Within HSE06 hybrid DFT, a (100) slab of YFeGe (#139) (6.0 Å thick layer) (remark: doubtful) is found to have a work function of 3.64 eV.

Within r2SCAN meta-GGA, a (010) slab of PtAu4Ag (#36) (22.1 Å thick layer) is found to have a calculated band gap of 0.00 eV.